First-principles data

- CSe2 (Pnma, orthorhombic): r²SCAN+D3(BJ) computed minimum direct band gap 2.483 eV
- AlK3P2 (C2/c, monoclinic): DFT (r2SCAN) computed minimum direct band gap 1.578 eV
- GaSnBr5 (Immm, orthorhombic): revM06 computed minimum direct band gap 3.512 eV
- CaBPO5 (P3_221, trigonal): hybrid DFT (HSE06) computed minimum direct band gap 7.401 eV, median of the optical transition energies 15.12 eV
- AlSBr (P2_1/m, monoclinic), lattice parameters set to AlSCl values: DD-RSH-CAM computed minimum direct band gap 4.864 eV
- Al4InAs4Sb (I-4m2, tetragonal): DSH computed minimum direct band gap 1.735 eV, median of the optical transition energies 4.873 eV
- BeZn3SSe3 (Cm): hybrid DFT (HSE06) computed minimum direct band gap 2.971 eV
- C6H9N3S2 (P2_1, monoclinic), (001) in-plane biaxial strain of -1.2%: HSE06+D3(BJ) computed minimum direct band gap 2.850 eV, hole effective mass (harmonic mean over directions) 2.857 m0
- Rb2SCl4 (I4/mmm, tetragonal): hybrid DFT (HSE06) computed minimum direct band gap 3.740 eV, VRH shear modulus G 5.94 GPa, VRH-averaged elastic modulus E 15.06 GPa, elastic stiffness coefficient c11 18.40 GPa, elastic stiffness coefficient c12 5.75 GPa, elastic stiffness coefficient c13 7.00 GPa
- Na2ZrSeO6 (R-3): M06-HF computed minimum direct band gap 11.46 eV
- C7H10N2O2 (P-1, triclinic), at 4 GPa: HSE06+D3(BJ) computed minimum direct band gap 5.620 eV
- Sc2Sb4O8BrCl (I4/mmm): rSCAN computed minimum direct band gap 1.895 eV